First-principles data

1. EuInI3 in No. 63: r²SCAN+rVV10 me* along a 0.32 m₀, effective mass of electrons along the crystallographic b axis 0.66 m₀, conduction-band effective mass along c 0.85 m₀
2. Tl2Zr3OF12 in R-3m: r2SCAN effective mass of electrons in the (001) plane 24 m₀
3. TlCuHfS3 in Cmcm: r2SCAN me* along a 0.29 m₀, conduction-band effective mass along c 2.4 m₀, effective mass of electrons along the crystallographic b axis 3.9 m₀
4. CsRuIO6 in No. 149: r2SCAN effective mass of electrons in the (001) plane 19 m₀, conduction-band effective mass along c 33 m₀
5. CaGe2VO6 in No. 15: r²SCAN+U me* (15° from [001]) 0.43 m₀, effective mass of electrons along the crystallographic b axis 0.48 m₀, conduction-band effective mass 15° off the bc-plane normal 0.52 m₀
6. K3Na2InBr6 in No. 12: r²SCAN+rVV10 effective mass of electrons along the crystallographic b axis 0.51 m₀, electron effective mass me* at 26° from the (001) normal 1.0 m₀, effective mass mn* for electrons 4° away from [10−1] 2.8 m₀
7. Rb2HAsO4·6H2O in No. 9: r2SCAN effective mass mn* for electrons 2° away from [10−1] 0.54 m₀, effective mass of electrons along the crystallographic b axis 0.55 m₀, effective mass mn* for electrons 17° away from [101] 0.56 m₀
8. C4H14Br2N2 in No. 14: r²SCAN+rVV10 conduction-band effective mass 18° off the bc-plane normal 0.64 m₀, me* (18° from [001]) 1.1 m₀, effective mass of electrons along the crystallographic b axis 1.5 m₀
9. Ga2SnI6 in No. 146: r²SCAN+rVV10 effective mass of electrons in the (001) plane 0.70 m₀, conduction-band effective mass along c 5.3 m₀
10. BaAu2F12 in P1: r²SCAN+rVV10 effective mass mn* for electrons 11° away from [011] 2.9 m₀, me* at 25° from the (010) plane normal 4.9 m₀, electron effective mass me* at 16° from a 8.1 m₀
11. InAlS3 in P21/m: r²SCAN+rVV10 effective mass of electrons along the crystallographic b axis 0.35 m₀, effective electron mass m*e (∥ [10−1]) 1.2 m₀, effective mass mn* for electrons 22° away from [101] 2.9 m₀
12. KHC3O2 in No. 14: r2SCAN effective mass mn* for electrons 8° away from [101] 5.2 m₀, electron effective mass me* at 22° from a 12 m₀